Simulation summary

the gas-phase addition Mo((CH3)3CN)2Cl2 + H2 → MoH((CH3)3CNH)((CH3)3CN)Cl2 was studied in ωB97M-V//ωB97X-D3(BJ) (remark: not checked against measurements), where its molar reaction enthalpy ΔrH at T = 298 K equals 6.0 kJ/mol, its Gibbs free energy of reaction at 100 °C and 1 bar equals 49.0 kJ/mol, its Gibbs free energy of reaction at 200 °C and 1 bar equals 60.9 kJ/mol, its Gibbs free energy of reaction at 300 °C and 1 bar equals 72.9 kJ/mol and its Gibbs free energy of reaction at 400 °C and 1 bar equals 84.9 kJ/mol.

bulk diffusion of Mg in Ir was studied in r²SCAN (remark: this method missed its lab check), where its sum of migration energy and any defect formation energy equals 4.26 eV.

Within r²SCAN, an In atom (bonded to 5 O; 3.24 Å from the defect) at interstitial H (charge +1; as a hydroxyl; nearest metals In at 2.4 Å, In at 2.6 Å, In at 2.7 Å, In at 2.9 Å and In at 3.0 Å) in In2O3 with an amorphous structure (remark: such values missed their lab check, which had only other elements; a learned potential made the glass) is found to have a ¹¹⁵In NMR quadrupolar coupling parameter C_Q of 198 MHz and an asymmetry ηQ of the quadrupole coupling tensor of 0.69.

Within RPBE, a F interstitial in hexagonal Co (No. 194) (ferromagnetic, most stable site, F next to 6 Co, F taken from HF with release of H2) (remark: not checked against measurements) is found to have a solution energy without ZPE correction of 4.33 eV and an E_sol (with ZPE) of 4.29 eV.